Pd(IO3)2 (Pbca) / r2SCAN+rVV10 / mean Bader charge on palladium atoms: 1.05 e / mean Bader charge on iodine atoms: 2.70 e / mean Bader charge on oxygen atoms: -1.08 e